DFT (r2SCAN) run on Zn2SnO4 (P4122) with 6.25% of the Sn atoms replaced by Zr (7.7×10²⁰ cm⁻³), periodic array of neutral dopants, at the undoped r2SCAN lattice, no spin-orbit coupling (remark: not checked against measurements) finished: scattering potential of the dopant for conduction electrons (product of cell volume and r.m.s. matrix element, wave vector change 0.63 Å⁻¹, 1.11 eV from the band edge) = 55 eV Å³
DFT (r2SCAN) run on Sn-doped diamond (Fd-3m) with [Sn] = 2.8×10²¹ cm⁻³ (1.56 at.% on C sites), periodic array of neutral dopants, at the undoped r2SCAN lattice, no spin-orbit coupling (remark: not checked against measurements) finished: scattering potential of the dopant for conduction electrons (product of cell volume and r.m.s. matrix element, wave vector change 0.88 Å⁻¹, 0.00 eV from the band edge) = 23 eV Å³
DFT (r2SCAN) run on MgZnO2 in space group Pmc2₁ doped to 1.3×10²¹ cm⁻³ with Ce on the Mg sublattice (6.25% of sites), ordered alloy, periodic array of neutral dopants, at the undoped r2SCAN lattice, no spin-orbit coupling (remark: not checked against measurements; dopant states pin the Fermi level, so the carrier count is an estimate) finished: scattering potential of the dopant for conduction electrons (product of cell volume and r.m.s. matrix element, wave vector change 0.74 Å⁻¹, 1.26 eV from the band edge) = 50 eV Å³